{"compound": "aqueous-phase attack of the OH⁻ ion that cleaves the Si–N bond of Si(NH2)3-NHSi(OH)3 (a cluster representing silicon nitride)", "system": "3 further explicit waters, etchant at 1 mol/L, associative path", "method": "ωB97M-V/SMD//B3LYP-D4", "remark": "this method missed its lab check", "electronic energy of INT3 (adduct) relative to the separated reactants [kJ mol⁻¹]": -103.3, "electronic energy ΔE of transition state 4 (H transfer) with respect to the free reactants [kJ mol⁻¹]": -84.9, "relative electronic energy of intermediate 4 (adduct, separated reactants = 0) [kJ mol⁻¹]": -89.0, "electronic energy ΔE of transition state 5 (Si–N scission) with respect to the free reactants [kJ mol⁻¹]": -76.2, "electronic energy of the post-reactive complex measured from the reactants at infinite separation [kJ mol⁻¹]": -151.8}